Gd2CoGa4Al4 (P4/mmm), +2.4% shear strain between [110] and [001] | MACE-MPA-0 (machine-learned potential) | energy relative to the unstrained structure: 1.985 meV per atom | τ: 1.448 GPa
PtCu3Al4 (P4/mmm), +3% biaxial strain in the (001) plane, other dimensions held | PET-MAD-S 1.6 (machine-learned potential) | energy relative to the unstrained structure: 17.19 meV per atom | mean biaxial stress (tension positive): 6.452 GPa
Sn₃Sb₂ (Pn3̄m), +2% isotropic strain within the (001) plane | PBEsol | energy relative to the unstrained structure: 0.963 meV per atom | mean biaxial stress (tension positive): 0.186 GPa
Al₄AsP₃ (P4̄3m), +1.5% biaxial strain in (111), no Poisson relaxation | GFN1-xTB (tight binding) | energy relative to the unstrained structure: 4.822 meV per atom | mean biaxial stress (tension positive): 2.261 GPa